Calculated properties

collision-limit rate theory on ωB97M-V//ωB97X-D3(BJ) gives the exchange reaction WH₃(O)Cl(g) + AlH₃(g) → WH₄(O)(g) + AlH₂Cl(g) (remark: not checked against measurements; no saddle was found, and the real rate may be far lower; the pair may be trapped as a complex) an upper bound on log10 k_HPL at 100 °C (k in cm³/molecule/s) of -12.6, an upper bound on log10 k_HPL at 200 °C (k in cm³/molecule/s) of -11.7, an upper bound on log10 k_HPL at 300 °C (k in cm³/molecule/s) of -11.1 and an upper bound on log10 k_HPL at 400 °C (k in cm³/molecule/s) of -10.7.
harmonic transition-state theory on r²SCAN+rVV10//rev-vdW-DF2 predicts that the reaction Rh(acac)(cod)* → Rh(cyclo[CCH2CH2CHCHCH2CH2CH])(acac)* + H* on Rh(211) precovered with 11.2 B per nm² (1.78 nm² cell, acac: acetylacetonate, cod: 1,5-cyclooctadiene) (remark: the same calculation in rev-vdW-DF2 missed its lab check on clean surfaces' barriers; the slab's lower magnetic state isn't used; may be too fast, as any rise to the separated fragments isn't counted) has a log10 of the reaction probability per gas-surface collision at 300 °C of 0.0.
HSE06 hybrid DFT gives an O vacancy with added F near the interface of orthorhombic Hf₀.₅Zr₀.₅O₂(100) on amorphous SiO₂ (located 5.9 Å inside the orthorhombic Hf₀.₅Zr₀.₅O₂ layer from interface 1) (remark: one site in one model; this method missed its lab check) an isotropic Zr-91 hyperfine coupling constant of the atom with the largest spin density, charge state 0 of 41.9 MHz.
BEEF-vdW on rescaled rev-vdW-DF2 geometries gives Nb in place of one Ni atom 1.7 Å below the ferromagnetic Ni(100) surface (remark: the same calculation in rev-vdW-DF2 missed its lab check on pure metals) a formation energy of substitutional Nb on the Ni site, referenced to solid Nb and ferromagnetic solid Ni of -0.90 eV and an energy of segregation from the corresponding site 5.2 Å deep to this site (negative if favorable) of -0.22 eV.
optB86b-vdW predicts that monolayer CdCl₂ on monolayer HfSe₂ (parallel, AbC BcA stacking) (anion positions in capital letters, lowest plane first, strained to remove the lattice mismatch) (remark: not checked against measurements) has an electrostatic potential jump from the vacuum below to the vacuum above of 21.7 mV, an in-plane rigid-layer mode frequency of 12.4 cm-1 and an out-of-plane rigid-layer mode frequency of 29.5 cm-1.
PBEsol ΔSCF on r²SCAN geometries gives a gallium–oxygen defect pair (Ga_Si–Oᵢ) in 4H-SiC (4H polytype, charge +1, on the Si site with 4 C at 1.88 to 1.89 Å and the C site with 4 Si at 1.88 to 1.90 Å, atom: Ga with 3 C at 1.93 to 1.97 Å and 1 O at 2.08 Å, part of the defect) (remark: such values missed their lab check, which had only other elements) a Ga 2p core-level binding energy shift relative to substitutional Ga on the Si site in charge state -1 of 1.68 eV.
harmonic transition-state theory on optB88-vdW//rev-vdW-DF2 predicts that the reaction AlH3(N(CH3)3)* → AlH2(N(CH3)3)* + H* on Al-terminated RuAl(100) precovered with 2.5 (EtCp) per nm² (slab cell with a surface area of 1.61 nm²) (remark: the same calculation in rev-vdW-DF2 missed its lab check on clean surfaces' barriers; the layer rearranges into a higher form than its reference, and a lower one may exist; the search may have missed a lower arrangement of the layer; may be too fast, as any rise to the separated fragments isn't counted) has a log10 of the forward rate constant in s⁻¹ at 200 °C of -0.3, a log10 of the forward rate constant in s⁻¹ at 300 °C of 2.1 and a log10 of the forward rate constant in s⁻¹ at 400 °C of 3.9.
LAK on r²SCAN geometries gives a Zn atom (bonded to 4 O; 2.51 Å from the defect) at an O vacancy (charge +2; the missing O was bonded to 2 Ga and 1 Zn; nearest metals Ga at 1.8 Å, Zn at 2.5 Å, Ga at 2.6 Å, Ga at 2.7 Å and Ga at 3.4 Å) in amorphous GaZnO_x (Ga/Zn = 1/1) (remark: such values missed their lab check; a learned potential made the glass; includes a lasting rearrangement of the glass) a ⁶⁷Zn C_Q of -23.4 MHz.
HISS gives Ag on Al's site in α-Al2O3 in R-3c (net spin 1 μB at charge -1 and 0 μB at charge -2) (remark: from an extrapolated curve; such barriers missed their lab check, and real ones can be far lower) a classical barrier for hole capture at charge state -2 (configuration-coordinate diagram) of 1.40 eV.
r2SCAN meta-GGA predicts that ZrN in Fm3̄m (relaxed (110)[11̄0] shear, constant hydrostatic P = 4 GPa, stress and strain measured from the pressurized state) (remark: past the first instability in r2SCAN) has a strain along the plane normal under 14% shear of 3.3 %, a strain along the plane normal under 17.5% shear of 5.3 %, a strain along the plane normal under 21% shear of 7.4 % and a strain along the plane normal under 24.5% shear of 9.5 %.
TASK gives V_O + N near the interface of a-HfO₂ on a-In₃GaZn₂O₈ (0.5 angstroms inside the In₃GaZn₂O₈ (amorphous) from interface 1) (remark: one site in one model; shallow levels aren't counted; the passivant doesn't stay bonded at the defect; the defect moves or rebonds away from this site; includes a wider rearrangement of the stack; a more oxidized form may be more stable) a lowest-formation-energy charge state with the Fermi level at the valence band edge of amorphous In₃GaZn₂O₈ of 5 e.
HSE06-D3(BJ)//r²SCAN+rVV10 gives the etch step (*CH2)SiF(CH3)2 + HF(g) → *CH3 + SiF2(CH3)2(g) (HF breaking the last Si-C back bond) on α-cristobalite SiO2(101) with 4.9 single silanols per nm² (1.63 nm² cell) a calculated band gap of the thin slab before the reaction step, including surface states of 7.31 eV, an energy of the highest occupied state of the initial slab, referenced to vacuum of -8.32 eV, an energy of the lowest unoccupied state of the initial slab, referenced to vacuum of -1.01 eV, a calculated energy gap Eg of the thin slab with its surface states at the transition state of 7.52 eV, a calculated Eg (thin slab with surface states, after the step, any gaseous product desorbed) of 7.57 eV and a highest occupied energy level of the slab relative to vacuum after the reaction step and removal of any gaseous product of -8.83 eV.
RPBE on rescaled r²SCAN geometries predicts that an unsupported (001) film with a thickness of 4.12 nm, made of NbAs in I4₁md (28 atomic planes, top and bottom surfaces differ, upper one terminated by Nb) (remark: not checked against measurements) has an excess energy with respect to bulk at 0 K of 0.093 eV atom⁻¹ and a (E − E_bulk)/A at 0 K (A the nominal surface area) of 1.71 J m⁻².
r²SCAN on r²SCAN+rVV10 geometries predicts that a free-standing (100) film of 6 cation layers cut from α-PbO2-type (Pbcn) TiO2 (indexed on a 4.5 × 5.5 × 4.9 Å cell, with 1 H2O taken up on each face per 27 Å² cell) (remark: not checked against measurements; sensitive to the arrangement of H) has a vacuum-level difference ΔE_vac between the two sides (absolute value) of 0.00 eV.
r²SCAN+rVV10 gives the short-circuited Mo(110)/Pca2_1-ZrO₂(001)/Mo(110) heterostructure (8 cation planes thick, bcc Mo strained to fit the film, abrupt single-domain model, polarization counted from cubic fluorite, with 1 O added for each outermost cation at its top interface, polarized away from the top interface, planes counted from the interface that the polarization points away from) (remark: not checked against measurements) a layer-resolved out-of-plane cation–anion polar shift (cation layer 1) of 0.30 angstrom, a layer-resolved out-of-plane cation–anion polar shift (cation layer 2) of 0.26 angstrom, a layer-resolved out-of-plane cation–anion polar shift (cation layer 3) of 0.27 angstrom, a layer-resolved out-of-plane cation–anion polar shift (cation layer 4) of 0.27 angstrom, a layer-resolved out-of-plane cation–anion polar shift (cation layer 5) of 0.28 angstrom and a layer-resolved out-of-plane cation–anion polar shift (cation layer 6) of 0.28 angstrom.
r2SCAN meta-GGA gives a Zn atom (bonded to 4 O; 3.72 Å from the defect) at interstitial H (charge -1; as H on metal; nearest metals In at 1.7 Å, Zn at 1.8 Å, In at 2.1 Å, In at 3.3 Å and In at 3.4 Å) in amorphous InZnO_x (In/Zn = 2/1) (remark: not checked against measurements; a learned potential made the glass; usually not the lowest form at this charge; without the cell's charged background, about 0.2 eV higher per unit of positive charge; with the core hole its sign may differ) an initial-state Zn 1s binding energy relative to the average for zinc in the defect-free film of 0.32 eV and a Zn 1s binding energy shift without final-state effects, relative to the same atom in the absence of the defect of -0.20 eV.
HISS gives an O vacancy plus 2 F close to the interface between Al₂O₃ and 4H-polytype SiC(0001) (0.8 Å into a-Al₂O₃ from interface 1 (a-Al₂O₃ on Si-face (0001) 4H-SiC)) (remark: one site in one model; includes a wider rearrangement of the stack; not checked against measurements) a binding energy of 2 F relative to free atoms (positive = bound), in charge state 0 before and after of 11.23 eV, a binding energy (positive if bound) relative to 2 free F atoms (Fermi level at mid-gap of 4H-SiC) of 11.23 eV and a binding energy (positive if bound) relative to 2 free F atoms (Fermi level at the CBM of 4H-SiC) of 11.23 eV.
CCSD(T)//ωB97X-D3(BJ) gives the gas-phase dissociative ionization e⁻ + YCl2(OiPr) → YCl(OiPr)⁺ + Cl + 2 e⁻ (remark: not checked against measurements) a thermochemical threshold at 0 K of 11.23 eV.
HISS gives a vacancy–hydrogen defect pair (V_N–Hᵢ) in β-Si₃N₄ (N site surrounded by 3 Si atoms averaging 1.73 Å away, m_tot(q = +1) = 1 μB, m_tot(q = 0) = 0 μB, q = 0 not in its ground-state configuration) (remark: one charge is never the lowest (negative U); a lower electronic state was found; such values missed their lab check) a vertical emission energy for radiative capture of an electron by the defect in charge state +1 of 2.64 eV, a vertical defect-to-conduction-band transition energy, initial charge 0 of 5.84 eV, a vertical PL energy, valence band hole captured by the defect at q = 0 of 0.78 eV and an optical ionization energy (vertical) for hole detrapping from charge +1 of 3.99 eV.
GGA-PBEsol gives the band of the C-C stretch of CH3 bonded to C (mixed with the rock of CH3 bonded to C; the 2nd highest in wavenumber of 4 such; one mode per cell) at the reacting site before the step O-SiH2(NHtBu)* + H2O → O-SiH2(OH)* + tBuNH2 (earlier: SiH2(NHtBu)2 binds at O-H and loses NHtBu as tBuNH2) on amorphous InGaZnO₄ with a surface OH density of 6.9 nm⁻² (1.2 nm² per periodic cell) (remark: such values missed their lab check in r2SCAN+rVV10; one small patch, and a learned potential made the glass) a harmonic vibrational frequency of 888 cm-1.
r2SCAN meta-GGA gives Nb on Al's site in luzonite Ga3AlAs4 in P-43m (an ordered alloy) a Bader charge of the Nb atom in charge state +2 of 1.48 e, a Bader charge of the Nb atom in charge state +1 of 1.38 e and a Bader charge of the Nb atom in charge state 0 of 1.23 e.
r²SCAN on HSE06 geometries predicts that Cd on Ga's site in β-Ga2O3 in C2/m (charge +1, spin 1, on the Ga site with 6 O at a mean 2.00 Å, about Cs symmetry, nucleus: Ga with 4 O at 1.82 to 1.88 Å, 1.88 Å from the atom with the most spin, mean of 2 alike) (remark: the isotropic part lacks core polarization; in a test radical the isotropic part was over 25% off the all-electron value) has an isotropic hf interaction constant a of ⁶⁹Ga of -28.0 MHz and a Ga-69 dipolar hyperfine constant A_dip (A∥ = A_iso + 2A_dip) of 0.68 MHz.
harmonic transition-state theory on r²SCAN+rVV10//rev-vdW-DF2 gives the formation of CH₃C(CH₂)(CH₃)NH₂* and H* from (CH₃)₃CNH₂* on the Ir(111) slab with Cp preadsorbed at a surface density of 1.9 nm⁻² (slab cell with a surface area of 1.61 nm²) (remark: the same calculation in rev-vdW-DF2 missed its lab check on clean surfaces' barriers; the layer has a lower arrangement that the search missed; any barrier to entering the layer is left out; may be too fast, as any rise to the separated fragments isn't counted) a base-10 logarithm of the reaction probability per incident gas molecule at 300 °C, if not blocked by the layer of 0.0.
PBEsol on rescaled r²SCAN geometries predicts that an unsupported (001) film with a thickness of 1.11 nm, made of NiSi in Pnma (16-atomic-layer slab, both surfaces Si-terminated, unrelaxed spacing of 0.59 Å to the subsurface Ni layer, ordered O adlayer (5.9 atoms/nm²) on the top surface, T = 300 K, transport along [010]) (remark: not checked against measurements) has a Sharvin conductance per unit width with EF shifted by -0.2 eV of 6.17 G₀/nm, a Sharvin conductance per unit width with EF shifted by -0.1 eV of 5.78 G₀/nm, a Sharvin conductance per unit width with EF shifted by +0.1 eV of 6.09 G₀/nm and a Sharvin conductance per unit width with EF shifted by +0.2 eV of 5.85 G₀/nm.